Simulation summary

Crystal  System  Method  Remark  Result
step in which adsorbed Ta(CH₃)₃Cl₂ and adsorbed SiH₃ react to give adsorbed Ta(CH₃)₃Cl and adsorbed SiH₃Cl on Si-terminated TaSi₂(10-12)  -  harmonic transition-state theory on RPBE//rev-vdW-DF2  further bonds break past the saddle  log10 of the forward reaction rate per site in s⁻¹ at unit coverages and 200 °C 0.0; log10 of the forward reaction rate per site in s⁻¹ at unit coverages and 300 °C 2.3; log10 of the forward reaction rate per site in s⁻¹ at unit coverages and 400 °C 4.0; common logarithm of the rate constant of the back reaction in s⁻¹ per site, at 300 °C and unit coverages -1.9
polar orthorhombic (Pca21) HfO2 with Gd on 12.5% of the cation sites and Nb on 12.5% of the cation sites  stress-free, one quasi-random Hf24Gd4Nb4O64 cell, uniform polarization reversal with oxygen crossing the cation planes, through Pbcm  DFT-LDA  not checked against measurements  ferroelectric switching energy barrier 133.0 meV per formula unit; energy offset of the reversed-polarization state from the starting state, without dopant migration 0.9 meV per formula unit; Ps = ΔP/2 along the c axis 66.5 μC/cm2
gaseous ZnCl(OtBu)  name: (tert-butoxo)chlorozinc  ωB97X-D3(BJ)  -  Hirshfeld charge of the zinc atom 0.58 e; Hirshfeld charge of the chlorine atom -0.30 e; total Hirshfeld charge of the OC(CH₃)₃ fragment -0.28 e
reaction SiBr3I* → SiBr3* + I* on Si-terminated ZrSi2(021) (axes c < a < b)  -  harmonic transition-state theory on rev-vdW-DF2  this method missed its lab check on barriers; the saddle is mainly another motion than the bond's breaking  log10(kf/s⁻¹) at 200 °C 11.6; log10(kf/s⁻¹) at 300 °C 11.7; log10(kf/s⁻¹) at 400 °C 11.8; common logarithm of the rate constant of the back reaction in s⁻¹ per site, at 300 °C and unit coverages -3.9; log10 of the reaction probability per gas-surface collision at 300 °C 0.0
HNEt2 adsorbed on bare cubic TaN(100), distorted  molecular adsorption, coverage 0.65 nm⁻²  r2SCAN+rVV10  the thin slab distorts; the surface is metastable, as it has a lower form  Bader charge on the adsorbate (net, positive for electron loss) 0.01 e; change in surface work function due to the adsorbate -0.64 eV
OH-terminated amorphous Al₂O₃ (7.2 OH nm⁻²)  reaction O-H* + MoO2Cl2 → O-MoO2Cl* + HCl at a full inhibitor layer of butanoic acid (bound by nPrCOOH + OH* → C4H7O2* + H2O; 4.5 per nm²), surface cell area 1.11 nm²  rev-vdW-DF2//r2SCAN+rVV10  not checked against measurements; from a constrained structure, not a true saddle; one patch of a glass that a learned potential made; the constraint may raise the top; the slab has a lower form; the true top may be higher  TS energy relative to separated reactants 2.12 eV; barrier height measured from the adsorbed state 2.53 eV
OH-terminated amorphous HfO₂ (6.7 OH nm⁻²)  inhibitor layer of 3-hexyne (bound by hexyne + H* → C6H11*), surface cell area 1.19 nm²  HSE06-D3(BJ)//r2SCAN+rVV10  r2SCAN+rVV10 missed its lab check on layers' densities and losses; one patch of a glass that a learned potential made; this layer may not form  reaction energy per added molecule from 0 to 0.8 per nm² -2.01 eV; reaction energy per added molecule from 0.8 to 1.7 per nm² -1.97 eV; reaction energy per added molecule from 1.7 to 2.5 per nm² -1.81 eV; reaction energy per added molecule from 2.5 to 3.3 per nm² -1.24 eV
amorphous SiO₂ with a surface OH density of 4.1 nm⁻²  C atom (in C8H11O2Si; bonded to 2 C and Si) of the adsorbed product of the step O-H* + SiPh(OMe)3 → O-SiPh(OMe)2* + MeOH, adsorbate coverage of 0.69 per nm²  HSE06 ΔSCF on r2SCAN+rVV10 geometries  its lab check passed, but had no case like this; one small patch, and a learned potential made the glass; the surface is metastable, as it has a lower form; the product may have lower forms  C 1s core ionization energy (relative to the vacuum level of the surface with no adsorbate, calibrated using one experimental peak) 289.63 eV
amorphous InGaZnO₄  Ga atom (neighbours O at 1.82, 1.84, 1.88, 2.01 and 2.28 Å; nearest metal Zn at 2.87 Å), sample 2, generated by quenching, no defect introduced  LAK ΔSCF on r2SCAN geometries  not checked against measurements; a learned potential made the glass  Ga 2p chemical shift in binding energy, referenced to the average of all Ga sites in the defect-free film 0.11 eV
zinc blende silicon carbide  Nb_C, q = +3, Nb relaxed off-site to a vacancy–interstitial-like geometry, no electron–phonon scattering, defect density 1e20 cm⁻³  PBEsol (partly with r2SCAN force constants) + T-matrix and Boltzmann transport  the same calculation in r2SCAN missed its lab check on dopants that give free carriers; the defect's scattering is probably a little low; may not be converged in the phonon mesh  lattice thermal conductivity at 300 K with defect scattering from force-constant changes only 176 W/(m·K)
amorphous In-Ga-Zn oxide (In:Ga:Zn = 2:1:3)  O atom (neighbours Ga at 1.86 Å (which has 4 O), Zn at 2.11 Å (4 O), Zn at 2.13 Å (4 O), In at 2.19 Å (5 O); 2.4 Å from the defect) at an O vacancy holding one H (charge +1; as H on metal; the missing O was bonded to 2 In, 1 Ga and 1 Zn; nearest metals In at 2.1 Å, In at 2.3 Å, Ga at 2.3 Å, Zn at 3.0 Å and Zn at 3.4 Å)  r2SCAN meta-GGA  such values missed their lab check; a learned potential made the glass  ¹⁷O C_Q -1.93 MHz; EFG asymmetry parameter η 0.48
germanium (100)-(2×1) surface whose dimers each carry one OH and one H, with OH always on the same side of the row  etch step (*Ge)2(*GeH)Ge(OH) + HCl(g) → (*Ge)2(*GeH)GeCl + H2O(g) (HCl replacing OH), at the Ge that starts bonded to O at 1.80, Ge at 2.44, Ge at 2.45 and Ge at 2.52 Å, whose 1.80 Å bond breaks, 1.28 nm² cell  r2SCAN+rVV10  this method missed its lab check on barriers; a higher saddle may lie on the way; the saddle covers only a later part of the step; the saddle covers only part of the step  reverse activation barrier with respect to the adsorbed final state 0.62 eV
the gas-phase dissociative electron attachment e⁻ + MnMe2 → MnMe + CH3⁻  -  B2GP-PLYP-D3(BJ)//ωB97X-D3(BJ)  not checked against measurements; a ground state's spin is unsure  thermodynamic energy threshold E_thr at 0 K 2.74 eV
Cl-covered Ge(001)-2×1  reaction SiH4(g) + Cl* → H* + SiH3Cl(g) (exchange with a surface group; the two bonds swap partners) at a surface Sn atom next to Ge, 2.56 nm² cell  HSE06-D3(BJ)//r2SCAN+rVV10  not checked against measurements  ΔE‡ (from the adsorbed state) 1.26 eV; transition state energy with respect to the isolated reactants 1.03 eV; Eb,rev referenced to the adsorbed products 1.26 eV; maximum uphill energy along the full pathway through desorption, from any state to any later one 1.26 eV
CrB-type tantalum monoboride  -  RPBE//rev-vdW-DF2  not checked against measurements  harmonic ΔG of formation at 200 °C -0.801 eV atom⁻¹; harmonic ΔG of formation at 300 °C -0.797 eV atom⁻¹; harmonic ΔG of formation at 400 °C -0.793 eV atom⁻¹
dissociation of adsorbed SiH₂ into adsorbed SiH and H on Rh(111)  -  harmonic transition-state theory on RPBE//rev-vdW-DF2  a bond is so stretched that an adsorbate may be little more than its pieces; further bonds break past the saddle  log10(kf/s⁻¹) at 200 °C 12.9; log10(kf/s⁻¹) at 300 °C 12.9; log10(kf/s⁻¹) at 400 °C 12.9
N adlayer on the mixed Hf/N-terminated HfN(100) surface  supercell area of 1.03 nm²  RPBE//rev-vdW-DF2  not checked against measurements; the surface itself rearranges; the program warned about an electronic state  adlayer formation energy per adsorbate at 3.9/nm², with gas-phase N₂ as the reference state 0.56 eV; adlayer formation energy per adsorbate at 10.7/nm², with gas-phase N₂ as the reference state 0.80 eV; adlayer formation energy per adsorbate at 11.7/nm², with gas-phase N₂ as the reference state 0.96 eV
amorphous Si3N4 with 4.3 F and 4.3 NH per nm²  reaction N-H* + Ru(tmm)(CO)3 → N-Ru(CO)3(tmm·H)* (Ru(tmm)(CO)3 = tricarbonyl(trimethylenemethane)ruthenium), 1.16 nm² cell  HSE06-D3(BJ)//r2SCAN+rVV10  not checked against measurements; its edge-sharing tetrahedra may be unusually reactive; one patch of a glass that a learned potential made; the slab has a lower form  energy change of reaction from isolated reactants to adsorbed products -0.45 eV
N2 adsorbed on AlN(0001), with NH2 on three in four of the top Al atoms and NH3 on the rest  coverage 1.00 per nm², intact  r2SCAN+rVV10  the slab has an unscreened polarization field  Bader charge on the adsorbate (net, positive for electron loss) -0.01 e; E_vac(after adsorption) − E_vac(before adsorption) 0.01 eV
amorphous In-Ga-Zn oxide (In:Ga:Zn = 1:3:6)  Ga atom (bonded to 4 O; 3.05 Å from the defect) at an O vacancy holding two H (charge 0; as two H on metals; the missing O was bonded to 1 In, 1 Ga and 1 Zn; nearest metals Ga at 2.2 Å, Zn at 2.2 Å, In at 2.3 Å, Zn at 3.3 Å and Zn at 3.5 Å)  r2SCAN meta-GGA  such values missed their lab check; a learned potential made the glass  ⁷¹Ga quadrupolar coupling constant C_Q 11.1 MHz; EFG asymmetry parameter η 0.53
amorphous multicomponent oxide with In, Ga and Zn cations in a mole ratio of 5:1:6  H atom (neighbours Zn at 1.74 Å (which has 4 O), Zn at 1.74 Å (3 O), Zn at 1.77 Å (4 O); nearest O at 2.51 and 2.59 Å) at interstitial H (charge -1; as H on metal; nearest metals Zn at 1.7 Å, Zn at 1.7 Å, Zn at 1.8 Å, In at 2.9 Å and Zn at 3.3 Å)  HSE06 on r2SCAN geometries  such values missed their lab check, which had only other elements; a learned potential made the glass; usually not the lowest form at this charge; includes a lasting rearrangement of the glass  ²H quadrupole coupling constant C_Q -0.028 MHz; EFG asymmetry parameter η 0.81
amorphous multicomponent oxide with In, Ga and Zn cations in a mole ratio of 2:1:1  O atom (bonded to 3 In and 1 Zn; to 2 In and 1 Zn without the defect; 2.76 Å from the defect) at an O vacancy (charge 0; the missing O was bonded to 2 In and 2 Zn; nearest metals In at 1.3 Å, In at 1.8 Å, Zn at 2.3 Å, Zn at 2.7 Å and Ga at 3.5 Å)  LAK on r2SCAN geometries  such values missed their lab check; a learned potential made the glass; includes a lasting rearrangement of the glass  ¹⁷O C_Q -1.50 MHz
a shorted capacitor of wurtzite GaN (0001) between Hf-ended HfN(111) electrodes  8 cation planes thick, rock-salt HfN strained to fit the film, single domain, at the interface that the polarization points away from  r2SCAN+rVV10  not checked against measurements; an interface reacted  density of atomic contacts across the interface between film-side N and electrode-side Hf 34.2 per nm²; shortest N(film)–Hf(electrode) distance 2.08 Å; average length of interfacial contacts between N atoms of the film and Hf atoms of the electrode 2.08 Å; density of atomic contacts across the interface between film-side Ga and electrode-side Hf 34.2 per nm²; shortest Ga(film)–Hf(electrode) distance 3.55 Å; average length of interfacial contacts between Ga atoms of the film and Hf atoms of the electrode 3.56 Å
bcc W Σ3 (112)[1-10] symmetric tilt grain boundary containing N solute  solute in its most stable interstitial site, area per solute 0.74 nm²  r2SCAN meta-GGA  this method missed its lab check  segregation energy with respect to the interstitial solute in bulk W (negative if bound) -1.84 eV